Calculated properties

IrAl3 [Pnma]
functional: DFT-HSE06
density of states within about 0.4 eV of the Fermi energy: 0.193 states/eV per atom

orthorhombic sodium thallium iodide (Na4TlI5) [Immm, No. 71], (010) surface, 13.2 Å thick layer
functional: DFT-PBEsol
EA: 2.12 eV

triclinic MgCd5S2Te4 [P1, No. 1], neutral tellurium-site vacancy (site 2 of 4), 24-atom host supercell
functional: RS-DDH+SOC
calculated max. energy gap near EF: 1.617 eV
calculated energy separation between the highest filled and lowest empty states: 1.617 eV

NbNiAs, (100) film, about 9 Å thick, with Sb for the outermost As
functional: DFT-PBEsol
density of states within about 0.2 eV of the Fermi energy: 0.690 states/eV per atom